Computed values

- Al6Ba4O14 (Cmc2_1, no. 36): DD-r²SCANH with spin-orbit coupling difference between the lowest direct and fundamental band gaps (E_dir − E_g) in DD-r2SCANH 0.00 eV